We ran hybrid DFT (HSE06) on Mg on Si's site in 3C-SiC in F-43m (3C polytype, charge -1, spin 1/2, about C3v symmetry, nucleus: Si with 4 C at 1.88 to 1.89 Å, 4.59 Å from the atom with the most spin, mean of 3 alike) (remark: the isotropic part lacks core polarization) and found that its isotropic hyperfine constant a(²⁹Si) is -2.29 MHz and its anisotropic ²⁹Si hyperfine constant b (A∥ = a + 2b) is -1.31 MHz.